{"compound": "a-SiO₂ with an OH site density of 4.1 sites/nm²", "system": "HfCl4 adsorbed on a full inhibitor layer of butanoic acid (bound by nPrCOOH + OH* → C4H7O2* + H2O; 3.4 per nm²), less one molecule per cell,, 1.45 nm² slab cell, gas phase at 10 Pa", "method": "transition-state theory on optB88-vdW//r2SCAN+rVV10", "remark": "not checked against measurements; one patch of a glass that a learned potential made; the slab has a lower form; with estimated vibrations", "lg θeq for molecular adsorption at 250 °C, with no reactions considered": 0.0}